Computed values

PBEsol gives Si$_{5}$C$_{4}$Ge in #160 (at 5 GPa) a calculated band-gap energy of 0.00 eV. HSE06@PBE predicts that hexagonal boron nitride (-3% axial strain along [1$\bar{1}$00] at fixed cross-section) has a calculated band-gap energy of 4.94 eV. In the lab, unstrained BN (hexagonal, P63/mmc) shows a band gap of 5.97 eV (single crystal). PBE gives hafnium silicate in #119 a calculated band-gap energy of 4.16 eV. Measurements on HfSiO4 (amorphous) find a band gap of 6.0 eV. PBE predicts that Ru$_{4}$GeSi$_{3}$ in #146 (in the Fe$_{4}$GeSi$_{3}$ lattice) (remark: doubtful: the gap is so narrow that the bands may be crossed or inverted) has a calculated band-gap energy of 0.14 eV.